r2SCAN predicts that CuCo4GaO8 [F-43m] has a ρ of 6.36 g/cm^3, an energy above the lowest-energy combination of other phases of -6 meV atom⁻¹ and a cohesive energy per atom of 4.87 eV atom⁻¹. r2SCAN gives Np2Ir3Ge [P63/mmc] a ρ of 17.35 g/cm^3, an energy above the lowest-energy combination of other phases of -23 meV atom⁻¹, a cohesive energy per atom of 6.46 eV atom⁻¹ and a DOS at EF of 0.60 per eV per atom. r2SCAN predicts that ordered V3Sn0.5Si0.5 [Pm-3] has a ρ of 6.75 g/cm^3, an energy above the lowest-energy combination of other phases of 48 meV atom⁻¹, a cohesive energy per atom of 4.77 eV atom⁻¹ and a DOS at EF of 1.05 per eV per atom. optB86b-vdW predicts that BiTeSe4 [P2/m] has a ρ of 6.56 g/cm^3, an energy above the lowest-energy combination of other phases of 86 meV atom⁻¹ and a DOS at EF of 0.49 per eV per atom.